Calculated properties

| compound | system | theory | remark | E(σ_max) for electron-impact ionization [eV] |
|---|---|---|---|---|
| gaseous GaH3 | name: gallium trihydride | binary-encounter-Bethe (BEB) theory on G0W0 levels//ωB97X-D3(BJ) | not checked against measurements | 69 |
| gaseous Mg(SiH3)Cl | name: chloro(silyl)magnesium | binary-encounter-Bethe (BEB) theory on G0W0 levels//ωB97X-D3(BJ) | not checked against measurements | 56 |